Calculated properties

compound; symmetry; theory; heat of formation [eV per atom]
Cd4OSe2S; No. 7; DFT-r2SCAN; -0.8